First-principles data

Formula  Space group  Theory  Remark  Mixing energy relative to Ba2HfZrO6 and Pb2HfZrO6 in the P4/mmm structure [meV/atom]
BaPbHfZrO6  Pmmm  HSE03  doubtful: it includes the strain energy of another functional's geometry  0.445